CSi5 [C222, No. 21], +1.5% biaxial strain in the (010) plane | GFN1-xTB (tight binding) (remark: doubtful: the gap is so narrow that the bands may be crossed or inverted) | theoretical smallest direct gap 0.047 eV
InAl3Ga4As6Sb2 [Cm, No. 8], +1.2% uniaxial strain along [100] | GGA-PBEsol (remark: doubtful: the gap is so narrow that the bands may be inverted) | hole mass (harmonic mean over directions) 0.274 m_e
Al2TeSe4 [C2/m, No. 12] | HSE06+D3 | mean electron effective mass 0.29 m_e
ordered Hf0.5Zr0.5Si [P4/mmm, No. 123] | vdW-DF-C09 | theoretical band gap 0.00 eV